- InGaZnO4 (P2/m), N on O's site next to Zn on Ga's site, Ga and Zn ordered in rows, charge +1, spin 1/2, on the O site with 2 Ga and 2 Zn at a mean 1.99 Å, about Cs symmetry, nucleus: In with 6 O at 2.11 to 2.21 Å, 2.97 Å from the atom with the most spin: PBEsol on HSE06 geometries (remark: this charge is never the stable one) ¹¹⁵In nuclear quadrupole coupling constant 133 MHz, site spin magnetisation (Voronoi-cell integration) 0.000 electrons
- polar orthorhombic (Pca21) ZrO2 with Ge on 9.38% of the cation sites, stress-free, one quasi-random Zr29Ge3O64 cell, uniform polarization reversal with oxygen crossing the cation planes, through Pbcm: HSE06 on r2SCAN+rVV10 geometries (remark: not checked against measurements; the polar phase is strongly distorted) barrier height for polarization switching 204.7 meV per formula unit
- aqueous conversion of [Ga(C6H4O2)(OH)(H2O)3] (octahedral, singlet, ligand bound by 2 phenolic O) to [Ga(C6H5O2)(OH)2(H2O)] (tetrahedral, singlet, ligand bound by 1 phenolic O, protonated at phenolic O), balanced by liquid water; ligand, in any protonation state: catecholate: r2SCAN-D4/SMD//B3LYP-D4 with no outer waters (remark: not checked against measurements) Gibbs energy change under standard-state conditions at 25 °C 27.4 kJ/mol
- gaseous SnCl4(py), name: tetrachloro(pyridine)tin: ωB97M-V//ωB97X-D3(BJ) (remark: not checked against measurements; DFT may falsely share the charge between the ion's pieces) AIE (cation is a loosely bound fragment complex) 9.41 eV
- tetragonal (P42/nmc) ZrO2, clamped to the polar phase's (111) plane at +2% biaxial strain, in its own lowest orientation: PBEsol (remark: not checked against measurements) direction-averaged optical permittivity 5.53
- (100)-oriented orthorhombic Hf0.5Zr0.5O2 on amorphous SiO2, interstitial H (charge -1; 4.1 Å into the orthorhombic Hf0.5Zr0.5O2 from the interface; nearest its centre are H at 0.0 Å, Hf at 2.0 Å and O at 2.1 Å) in a stack: PBEsol on HSE06 geometries (remark: atoms' shifts narrowly missed their lab check; one small model of the interface; the alloy is an ordered stand-in) defect-induced initial-state ΔE_B(Hf 4f) for one atom at a distance of 3.2 Å from the defect center -0.05 eV, defect-induced initial-state ΔE_B(O 1s) for one atom at a distance of 3.4 Å from the defect center -0.22 eV, defect-induced initial-state ΔE_B(O 1s) for one atom at a distance of 3.6 Å from the defect center -0.14 eV
- the aqueous equilibrium [VF(H2O)5]²⁺ + F⁻ ⇌ [VF2(H2O)4]⁺ + H2O: PBE0-D3(BJ)/SMD//B3LYP-D4 with 12 explicit outer waters (remark: the same calculation in ωB97M-V/SMD missed its lab check; the method's mean absolute error on like measurements is 2.2 log units) log10 K_assoc at T = 25 °C 5.8
- pristine Ru(0001), Hf atom (bonded to 4 N, and to 2 Ru of the surface) of intact adsorbed Hf(NEtMe)4, surface coverage 0.63 nm⁻²: RPBE ΔSCF on r2SCAN+rVV10 geometries (remark: its lab check passed, but had no case like this; its calibration, in a metal, may not carry over; less sure for a transition metal in a compound) Hf 4f7/2 BE (vs. E_F, one-point calibration to experiment) 15.10 eV